the N-decorated V_O near the interface between the (001) face of monoclinic HfO₂ and amorphous SiO₂ (0.6 angstroms inside the SiO₂ (amorphous) from interface 1) was studied in HSE06 (remark: one site in one model; a metastable level; this method missed its lab check), where its ε(0/-1) − E_VBM (monoclinic HfO₂) equals 2.30 eV.